Compound & Symmetry & System & Theory & Energy relative to the P-1 order [meV/atom] \\
\hline
SnSiGe₂O₈ & No. 12 & 67% unlike-species pairs, C2/m ordering & PBE & -10.58 \\